First-principles data

* Nb2Si25C27 in R3m, #160, two widely spaced dopants: HSE06 (remark: doubtful: the moment doesn't fit the electron count, so bands are partly filled on this k-mesh) computed width of the largest electronic gap close to E_F 2.195 eV, computed electronic gap between occupied and empty levels 0.000 eV, total spin moment m_s of the cell 1.25 Bohr magnetons, largest single-site spin moment (m_max) 0.422 Bohr magnetons